Calculated properties

| crystal | space group | system | method | remark | residual resistivity in the dilute limit (averaged over directions) [μΩ cm per at.%] |
|---|---|---|---|---|---|
| titanium disilicide | Fddd, No. 70 | Ti-site vacancy neighboring an interstitial C atom (V_{Ti}–Cᵢ), in a hole beside the vacant site, with a the shortest axis and c the longest | PBEsol + defect scattering theory | not checked against measurements | 44.9 |